| crystal | symmetry | case | method | substitution energy [eV] |
|---|---|---|---|---|
| tetragonal Ta2ZrBa3O9 | P4/mmm | nitrogen on the oxygen site (site 2 of 4), 1 in 18 | DFT (PBEsol) | 2.6 |
| cubic Pd7Rh | Fm-3m | copper on the rhodium site, 1 in 4 | DFT (PBEsol) | -0.3 |